compound  symmetry  functional  result
ZnTi6N4  Cmcm  r2SCAN  intrinsic coherence length ξ0 from r²SCAN 399 nm; clean-limit London penetration depth (r2SCAN) 87 nm; λ⟨ω²⟩ (r2SCAN) 634 meV²; ω_log 31.2 meV
Ac3Os  C2/m  r2SCAN  intrinsic coherence length ξ0 from r²SCAN 491 nm; clean-limit London penetration depth (r2SCAN) 96 nm; λep⟨(ħω)²⟩ 28 meV²; α²F-weighted log-average phonon energy from r2SCAN 5.6 meV
RaAu  Pm-3m  r2SCAN  intrinsic coherence length ξ0 from r²SCAN 722 nm; clean-limit London penetration depth (r2SCAN) 46 nm; λep⟨(ħω)²⟩ 19 meV²; α²F-weighted log-average phonon energy from r2SCAN 5.1 meV
Dy2Ir3Al  R-3m  r2SCAN  intrinsic coherence length ξ0 from r²SCAN 4566 nm; clean-limit London penetration depth (r2SCAN) 54 nm; λ⟨ω²⟩ (r2SCAN) 84 meV²; α²F-weighted log-average phonon energy from r2SCAN 11.8 meV; defect-free depairing current density jdp 1 MA/cm²